Crystal; Space group; Functional; Energy of formation [eV per atom]
Zr3Ru3SbAs2; P-62m; r2SCAN; -0.85
orthorhombic KPdH4; Cmmm, no. 65; r2SCAN+rVV10; -0.13